Simulation summary

ordered Zr$_{0.5}$Ti$_{0.5}$S$_3$ (Pm) by vdW-DF-cx => E$_{form}$ -1.2 eV/atom
VRe$_2$B (Cmcm) by DFT (r2SCAN) => E$_{form}$ -0.4 eV/atom
Hf$_2$Zr$_2$PtCu (P4/mmm) by DFT (r2SCAN) => E$_{form}$ -0.4 eV/atom
MnTaNbO6 (P21212) by r2SCAN+U => E$_{form}$ -2.9 eV/atom